monoclinic rubidium hydroxide (RbOH) (P2_1/m, monoclinic), (010) plane strained biaxially by +1.5%
functional: LDA
calculated smallest valence-to-conduction band gap at the same k-point: 3.309 eV

trigonal PbCdS2 (P3m1, trigonal), under an applied pressure of 4 GPa
functional: PBE0@PBE
calculated smallest valence-to-conduction band gap at the same k-point: 3.098 eV

tetragonal GeSi5N8 (I-4, tetragonal)
functional: RPBE
calculated smallest valence-to-conduction band gap at the same k-point: 3.928 eV

AlBAs2, free-standing 2D crystal
functional: HSE06
calculated smallest valence-to-conduction band gap at the same k-point: 2.205 eV

trigonal YSc2N3 (P-3m1, trigonal)
functional: PBE
remark: doubtful: the gap is so narrow that the bands may be crossed or inverted
calculated smallest valence-to-conduction band gap at the same k-point: 0.750 eV

orthorhombic Ag5PS4Cl2 (Amm2, orthorhombic)
functional: HSE06
calculated smallest valence-to-conduction band gap at the same k-point: 2.856 eV

Nb2O5 (Pmmn)
functional: r2SCANh
calculated smallest valence-to-conduction band gap at the same k-point: 4.033 eV
experiment: Nb2O5 (orthorhombic, Pbam): band gap 3.5 eV

monoclinic HfZr2TiO8 (Pm, monoclinic)
functional: GW (G0W0 from PBE)
calculated smallest valence-to-conduction band gap at the same k-point: 5.727 eV

strontianite (strontium carbonate)
functional: HSE06@PBE
calculated smallest valence-to-conduction band gap at the same k-point: 6.541 eV

rhombohedral NaTlF4 (R-3m, rhombohedral)
functional: PBE
calculated smallest valence-to-conduction band gap at the same k-point: 2.506 eV

rhombohedral BaSrHf2O6 (R3m, rhombohedral)
functional: HSE06
calculated smallest valence-to-conduction band gap at the same k-point: 5.233 eV

monoclinic InAl2AsP2 (Cm, monoclinic)
functional: GW (G0W0 from LDA)
calculated smallest valence-to-conduction band gap at the same k-point: 2.301 eV

trigonal Ga4Se3S (P3m1, trigonal), (0001) in-plane biaxial strain of +2%, no out-of-plane cell relaxation
functional: HSE06@PBE
calculated smallest valence-to-conduction band gap at the same k-point: 1.214 eV

zincblende aluminum phosphide (F-43m, cubic)
functional: GW (G0W0 from LDA)
calculated smallest valence-to-conduction band gap at the same k-point: 4.129 eV
experiment: smallest direct gap 3.6 eV (cubic, 4.2 K, at Γ point)

CsCl-type cesium auride
functional: HSE06@PBE
calculated smallest valence-to-conduction band gap at the same k-point: 1.978 eV

WMo2S6, free-standing 2D crystal, in-plane strain: +3.6%, biaxial
functional: HSE06
calculated smallest valence-to-conduction band gap at the same k-point: 1.306 eV